Calculated properties

Within PBEsol on r²SCAN+rVV10 geometries, a shorted MIM capacitor with a wurtzite Al0.86Sc0.14N(0001) dielectric and Ni(111) electrodes (8 cation monolayers, chemically ordered with zigzag rows of the minor cation, single-domain state, abrupt contacts to fcc Ni strained onto the film) (remark: the same calculation in HSE06 missed its lab check) is found to have an electron barrier (interface that the polarization points away from) of 1.73 eV, an electron barrier (interface that the polarization points toward) of 1.98 eV, a hole barrier (interface that the polarization points away from) of 1.68 eV and a hole barrier (interface that the polarization points toward) of 1.43 eV.